Computed values

Compound & Symmetry & System & Method & Remark & Result \\
\hline
Al1 Mo2 N1 & P6$_3$/mmc & +1% equibiaxial strain in (11$\bar{2}$0) & r²SCAN+rVV10 & - & density of states within about 0.2 eV of the Fermi energy 0.602 states/eV per atom \\
Ir2 Np1 Si2 & P4/nmm & +2.25% axial strain along [001] at fixed cross-section & r2SCAN & not the ground state & density of states within about 0.2 eV of the Fermi energy 0.776 states/eV per atom; spin polarisation near the Fermi level 42.36 %; maximum local spin moment 3.506 Bohr magnetons; E(ε) − E(0) 7.876 meV atom⁻¹; uniaxial stress σ (positive in tension) 6.438 GPa \\
Co4 Rh1 & I4/m & at p = 4 GPa & PBEsol+SOC & - & density of states within about 0.2 eV of the Fermi energy 1.370 states/eV per atom; maximum local spin moment 1.667 Bohr magnetons; largest orbital moment magnitude on any atom 0.072 Bohr magnetons \\
N2 Ti3 & R$\bar{3}$c & keeping the Zr$_3$N$_2$ lattice & LDA & - & density of states within about 0.2 eV of the Fermi energy 0.647 states/eV per atom \\
Mo1 S2 Se2 Ti1 & P3m1 & +3% axial strain along [11$\bar{2}$0] at fixed cross-section & HSE06+D3(BJ) & - & density of states within about 0.2 eV of the Fermi energy 0.130 states/eV per atom; E(ε) − E(0) 9.413 meV atom⁻¹; uniaxial stress σ (positive in tension) 5.289 GPa \\
Mo4W5 & C2/m & -2% biaxial strain in the (001) plane & PBEsol & - & density of states within about 0.2 eV of the Fermi energy 0.525 states/eV per atom; E(ε) − E(0) 22.84 meV atom⁻¹; average in-plane stress (tensile positive) -11.87 GPa \\
MoNi3 & Pmmn & - & GAM & - & density of states within about 0.2 eV of the Fermi energy 0.880 states/eV per atom \\
Ni3Sb2 & Ibam & +2% biaxial strain in the (001) plane & HISS & - & density of states within about 0.2 eV of the Fermi energy 0.293 states/eV per atom; E(ε) − E(0) 7.908 meV atom⁻¹; average in-plane stress (tensile positive) 4.069 GPa \\
Al3 Pt1 Y4 & Pmm2 & -3% equibiaxial strain in (010) & TPSS & - & density of states within about 0.2 eV of the Fermi energy 0.836 states/eV per atom \\
Co4 Fe4 Ni1 Pt1 & Amm2 & at p = 10 GPa & PBEsol & doubtful & density of states within about 0.2 eV of the Fermi energy 1.201 states/eV per atom; spin polarisation near the Fermi level -13.25 % \\
B2 RuGa & Pm-3m & -1.5% biaxial strain in the (001) plane & r2SCAN & - & density of states within about 0.2 eV of the Fermi energy 0.816 states/eV per atom; ⟨v$_F$⟩ 5.167 10⁵ m/s; E(ε) − E(0) 6.554 meV atom⁻¹; average in-plane stress (tensile positive) -5.052 GPa \\
Ti4CoCu3 & I4mm & +1.6% biaxial strain in the (001) plane, other dimensions held & r2SCAN & - & density of states within about 0.2 eV of the Fermi energy 0.852 states/eV per atom; E(ε) − E(0) 6.966 meV atom⁻¹; average in-plane stress (tensile positive) 4.775 GPa \\
Y$_2$C electride & R$\bar{3}$m & +0.75% equibiaxial strain in (10$\bar{1}$0) & WC & - & density of states within about 0.2 eV of the Fermi energy 0.935 states/eV per atom; ⟨v$_F$⟩ 2.168 10⁵ m/s \\
Al1 Au1 & Cmcm & - & LDA & - & density of states within about 0.2 eV of the Fermi energy 0.261 states/eV per atom; ⟨v$_F$⟩ 11.09 10⁵ m/s \\
Nb1 Pt1 Sn1 Te6 & R3 & - & rVV10 & - & density of states within about 0.2 eV of the Fermi energy 0.496 states/eV per atom \\
Fe6InGaB & P-6 & no spin & AM05 & - & density of states within about 0.2 eV of the Fermi energy 2.025 states/eV per atom \\
MgZrZn & P4/nmm & +3% shear strain between [100] and [001] & SOGGA11 & - & density of states within about 0.2 eV of the Fermi energy 0.611 states/eV per atom; E(ε) − E(0) 2.893 meV atom⁻¹; τ$_{shear}$ 1.447 GPa \\
Ba1 Co2 O5 Y1 & P4/mmm & antiferromagnetic order between adjacent (001) planes & MGGAC & - & density of states within about 0.2 eV of the Fermi energy 0.639 states/eV per atom; maximum local spin moment 2.406 Bohr magnetons \\
In1 Pd3 & Pm$\bar{3}$m & +1.2% equibiaxial strain in (110) & LDA & - & density of states within about 0.2 eV of the Fermi energy 0.777 states/eV per atom; ⟨v$_F$⟩ 3.653 10⁵ m/s; E(ε) − E(0) 3.447 meV atom⁻¹; average in-plane stress (tensile positive) 3.120 GPa \\
Ag1 Co1 Sn2 & P$\bar{3}$m1 & keeping the CoCuSn$_2$ lattice & LDA & - & density of states within about 0.2 eV of the Fermi energy 0.556 states/eV per atom; ⟨v$_F$⟩ 6.250 10⁵ m/s \\
Mg4Sn3 & Immm & +1.8% shear strain between [100] and [010] & PBEsol & - & density of states within about 0.2 eV of the Fermi energy 0.403 states/eV per atom; E(ε) − E(0) 0.321 meV atom⁻¹; τ$_{shear}$ 0.247 GPa \\
Ag1 Co3 In2 Ni2 & R3m & - & HSE06 & - & density of states within about 0.2 eV of the Fermi energy 0.277 states/eV per atom; spin polarisation near the Fermi level -16.77 %; maximum local spin moment 1.994 Bohr magnetons \\
HgPd2Ag & Fm-3m & - & OFR2 & - & density of states within about 0.2 eV of the Fermi energy 0.268 states/eV per atom; ⟨v$_F$⟩ 7.919 10⁵ m/s \\
Ag3 Ni2 Y3 & P$\bar{6}$2m & -2% equibiaxial strain in (0001) & LDA & doubtful: the average over energy may be far from the value at the Fermi level itself, and can even change the other way & density of states within about 0.2 eV of the Fermi energy 0.702 states/eV per atom \\